DFT results

Si, Nb in an interstitial position, charge 0, spin 1/2, about C3v symmetry, nucleus: Si with 4 Si at 2.31 to 2.35 Å, 4.84 Å from the atom with the most spin by r²SCAN on HSE06 geometries (remark: sensitive to the k-mesh; the isotropic part lacks core polarization) => isotropic ²⁹Si hyperfine parameter A$_{iso}$ -52.1 MHz, ²⁹Si dipolar hyperfine coupling T (A∥ = a$_{iso}$ + 2T) -4.95 MHz
β-Si3N4 (P63/m), C on Si's site next to a vacancy of N, charge 0, spin 1/2, on the N site with 3 Si at a mean 1.73 Å, about Cs symmetry, nucleus: Si with 3 N at 1.76 to 1.79 Å, 3.34 Å from the atom with the most spin by r²SCAN on HSE06 geometries (remark: the isotropic part lacks core polarization) => isotropic ²⁹Si hyperfine parameter A$_{iso}$ -21.4 MHz, ²⁹Si dipolar hyperfine coupling T (A∥ = a$_{iso}$ + 2T) -1.65 MHz
α-quartz SiO$_{2}$, pair made of C at the Si position and P at the Si position, charge 0, spin 1/2, about C1 symmetry, nucleus: Si with 4 O at 1.61 to 1.63 Å, 2.7 Å from the atom with the most spin by r²SCAN on HSE06 geometries (remark: this charge is never the stable one; the isotropic part lacks core polarization) => isotropic ²⁹Si hyperfine parameter A$_{iso}$ -4.12 MHz, ²⁹Si dipolar hyperfine coupling T (A∥ = a$_{iso}$ + 2T) -1.44 MHz
3C-SiC (F-43m, No. 216), C self-interstitial, 3C polytype, charge +1, spin 1/2, about D2 symmetry, nucleus: Si with 4 C at 1.87 to 1.89 Å, 7.35 Å from the atom with the most spin, mean of 4 alike by DD-PBE0 on HSE06 geometries (remark: the isotropic part lacks core polarization) => isotropic ²⁹Si hyperfine parameter A$_{iso}$ -7.30 MHz, ²⁹Si dipolar hyperfine coupling T (A∥ = a$_{iso}$ + 2T) -0.18 MHz